Computed values

| Crystal | Case | Theory | Remark | Si 2p3/2 binding energy (referenced to the vacuum level of the adsorbate-free surface, calibrated to one measured line) [eV] | Si 2p3/2 binding energy shift relative to the substrate peak [eV] | Si 2p3/2 XPS shift due to initial-state effects, measured from the substrate's own peak [eV] | Relaxation contribution to the Si 2p3/2 chemical shift with respect to the substrate peak [eV] |
|---|---|---|---|---|---|---|---|
| (2×1)-reconstructed Si(100) surface with each dimer atom capped by one H | surface Si atom (bonded to H and 2 Si, and to Sn of the adsorbate; level with the adsorbate-free surface's top heavy atom) beside reacted SnCl4 (split into Cl3Sn (on Si) and Cl (on Si)), adsorption density 0.85 nm⁻² | r2SCAN ΔSCF on r2SCAN+rVV10 geometries | its lab check passed, but had no case like this; other products may be lower | 104.40 | 0.56 | 0.36 | 0.20 |